compound  space group  system  theory  calculated smallest direct gap [eV]
AsCaHZn  R-3m, no. 166  using the CaZnPH cell parameters  LDA  1.883
Al2CO  P-4m2  -  mBJ  2.430
SbSc3Se2Te4  R3m, no. 160  -  r2SCAN+rVV10  0.759
AgI2Tl  I4/mcm, no. 140  at a pressure of 2 GPa  DD-r2SCANH  2.404